{"compound": "excess Mg atom in non-crystalline ZrSiO4", "system": "+2 charge state, Fermi level at the middle of the gap, averaged over supercells using the most stable site in each", "method": "PBEsol on r2SCAN geometries", "remark": "not checked against measurements; a learned potential made the glass", "solution energy referenced to bulk Mg [eV]": -3.49, "solution energy relative to a free Mg atom [eV]": -5.20}